## sample 4 of the In-doped amorphous Ti0.50(Si,Ge)0.50 contact on Si0.5Ge0.5 (dopant replacing Si at film site 8, next to 6 Ti and 2 Si)
r2SCAN (VASP, relaxed) results
segregation energy relative to the bulk: 0.102 eV
electron injection barrier shift: 0.022 eV
volume expansion caused by the dopant: 7.59 Å³

## oxygen chemisorbed on a one-atom-thick vanadium overlayer on rhodium on the (111) face of iridium at +1 percent strain
PET-MAD (a learned potential) results
adsorption energy of oxygen at a coverage of 1/4 ML: -6.57 eV
E_ads(O) from 1/4 to 1/2 ML: -6.22 eV
ΔE_ads(O, 1/2 → 1 ML): -5.35 eV
O–surface stretching frequency at 1/4 ML: 512 cm⁻¹

## a Σ13(510) grain boundary in Mo with C in hole 1
LDA (CP2K, unrelaxed, basis: double-ζ polarised) results
RA product: 0.6279 fΩ m²

## Si hopping along Si⁰-Si³⁺-O at a Si(111)/SiO2 interface, model A (entry 69: Si-Si 2.34 Å, Si-O-Si 148°) at +5.0% strain
PET-MAD (a learned potential) results
formation energy with respect to the atom in crystalline silicon: 1.71 eV
diffusion barrier: 2.00 eV

## a Σ13(510) grain boundary in Mo with O in hole 1
LDA (CP2K, unrelaxed, basis: double-ζ polarised, grid ry: 600, mesh ang: 28, reach ang: 12, transmission mesh ang: 130) results
RA product: 0.7825 fΩ m²

## interstitial P in the amorphous film of an a-Ti0.50(Si,Ge)0.50/Si0.5Ge0.5 contact (site 1, 2 Ti, 5 Ge and 2 Si neighbors, sample 22)
PET-MAD (a learned potential, unrelaxed) results
segregation energy relative to the bulk: 3.60 eV

## (11-21) grain boundary in Ru with O in hole 1 and S in hole 2, in a 2-fold cell
PET-MAD (a learned potential) results
grain boundary segregation energy per defect: 0.0266 eV
γGB: 0.703 J/m2
grain boundary excess volume: 0.691 Å

## Cu Σ27(115) GB with C segregated to both interstitial position 1 and the large-volume substitutional site
PET-MAD (a learned potential) results
grain boundary segregation energy per defect: -1.22 eV
γGB: -1.57 J/m2
grain boundary excess volume: 1.20 Å

## (20-23) grain boundary in Ru with O in hole 1 and O in hole 2 and C in hole 3 and O for its tight atom
PET-MAD (a learned potential) results
grain boundary segregation energy per defect: -1.30 eV
γGB: -1.25 J/m2
grain boundary excess volume: 1.08 Å

## O_ads on Re/Ru(0001) capped with one monolayer of Pt (strain = +8.5%)
BEEF-vdW (Quantum ESPRESSO, free layers: 2, layers: 4) results
adsorption energy of oxygen at a coverage of 1/4 ML: -0.898 eV
E_ads(O) from 1/4 to 1/2 ML: -0.256 eV
ΔE_ads(O, 1/2 → 1 ML): 0.744 eV
O–surface stretching frequency at 1/4 ML: 423 cm⁻¹

## a-Ti0.50Si0.50/Si (contact sample 7, dopant: Ga_Si, plane 5, site 1, NN: 4 Si)
PET-MAD (a learned potential, unrelaxed) results
segregation energy relative to the bulk: 0.0216 eV

## oxygen on a monolayer of Ni on Ir(111) at +2% strain
PET-MAD (a learned potential) results
adsorption energy of oxygen at a coverage of 1/4 ML: -3.94 eV
E_ads(O) from 1/4 to 1/2 ML: -3.49 eV
ΔE_ads(O, 1/2 → 1 ML): -2.43 eV
O–surface stretching frequency at 1/4 ML: 406 cm⁻¹

## substitutional As on Si site 3 of plane 4, with 4 Si nearest neighbors, in wide sample 1 of an amorphous Ti0.50Si0.50 contact to Si
PET-MAD (a learned potential, unrelaxed) results
segregation energy relative to the bulk: -0.0171 eV

## a (11-23) grain boundary in Ru with S in hole 2 and its roomy atom taken out
LDA (VASP, on a learned potential's structure) results
grain boundary segregation energy per defect: -2.91 eV
γGB: 0.471 J/m2

## substitutional B on Si site 11 (7 Ti and 2 Si neighbors) in the film of the amorphous Ti0.50Si0.50/Si contact (sample 8)
PET-MAD (a learned potential, unrelaxed) results
segregation energy relative to the bulk: -1.03 eV

## oxygen on the (110) face of tungsten after a 10-langmuir dose of O2 at 450 K
kinetic Monte Carlo on BEEF-vdW (VASP) results
surface coverage of O atoms: 0.65 ML